Calculations on OH/H-terminated AlN(101̄0) (one OH on each top-layer Al, one H on each top-layer N) with PBEsol ΔSCF on r2SCAN+rVV10 geometries (remark: its lab check passed, but had no case like this; the surface is metastable, as it has a lower form; its calibration, in a metal, may not carry over) yield a bulk-like Al 2p3/2 binding energy at about 6 Å depth (vacuum-level reference, calibrated using one measured line) of 78.13 eV.
Calculations on a surface Al atom (bonded to 5 O; 1.5 Å below the adsorbate-free surface's top heavy atom) beside reacted SiHMe3 (split into C2H7Si (on Al and O) and CH3 (on Al)) on bare, unpassivated (0001) surface of the α polymorph of Al₂O₃ (coverage 0.73 × 10¹⁴ cm⁻²) with HSE06 ΔSCF on r2SCAN+rVV10 geometries (remark: its lab check passed, but had no case like this; its calibration, in a metal, may not carry over; other products may be lower) yield an Al 2p3/2 core-level binding energy (CLBE, from the surface's pre-adsorption vacuum level, aligned to one measured peak) of 78.87 eV.
Calculations on a surface Al atom (bonded to 6 Al, and to Cl of the adsorbate; 0.4 Å above the adsorbate-free surface's top heavy atom) beside intact adsorbed MoO2Cl2 on bare Al(111) (coverage 0.91 per nm²) with PBEsol ΔSCF on r2SCAN+rVV10 geometries (remark: its lab check passed, but had no case like this; partly dissociated, with a bond stretched by over 18%; at best metastable, as a reacted form is lower) yield an Al 2p3/2 core-level binding energy (CLBE, Fermi-level reference, aligned to one measured peak) of 73.14 eV and an Al 2p3/2 binding energy shift relative to the substrate peak of 0.50 eV.
With PBEsol ΔSCF on r2SCAN+rVV10 geometries, we obtain for a surface Al atom (bonded to 6 Ru and 2 Al, and to F of the adsorbate; level with the adsorbate-free surface's top heavy atom; one of 2 alike) beside reacted MoF6 (split into F5Mo (on Al and Ru) and F (on Al and Ru)) on clean (110) surface of RuAl (coverage 1.00 × 10¹⁴ cm⁻²) (remark: its lab check passed, but had no case like this; its calibration, in a metal, may not carry over; other products may be lower) an Al 2p3/2 core-level binding energy (CLBE, Fermi-level reference, aligned to one measured peak) of 72.40 eV.
Calculations on a surface Al atom (bonded to 6 Ni and 4 Al, and to I of the adsorbate; level with the adsorbate-free surface's top heavy atom; one of 2 alike) beside reacted TiI4 (split into I3Ti (on Ni) and I (on Al and Ni)) on clean (110) surface of NiAl (coverage 1.08 × 10¹⁴ cm⁻²) with r2SCAN ΔSCF on r2SCAN+rVV10 geometries (remark: its lab check passed, but had no case like this; its calibration, in a metal, may not carry over; other products may be lower) yield an Al 2p3/2 core-level binding energy (CLBE, Fermi-level reference, aligned to one measured peak) of 72.64 eV.
With PBEsol ΔSCF on r2SCAN+rVV10 geometries, we obtain for an Al atom (in C6H19AlHfN3O2; bonded to 2 O, and to 2 O of the surface) of the adsorbed product of the step Al-O-H* + Hf(NMe2)4 → Al-O-Hf(NMe2)3* + HNMe2 (earlier: AlMe3 monomer binds at O-H and loses Me as CH4, then H2O replaces the grafted group's Me with OH, releasing CH4 (twice)) on (101) face of alpha-cristobalite SiO₂ carrying 4.9 hydroxyls per square nanometre as single silanols (coverage 0.61 × 10¹⁴ cm⁻²) (remark: its lab check passed, but had no case like this; its calibration, in a metal, may not carry over; the product may have lower forms) an Al 2p3/2 core-level binding energy (CLBE, from the surface's pre-adsorption vacuum level, aligned to one measured peak) of 79.82 eV.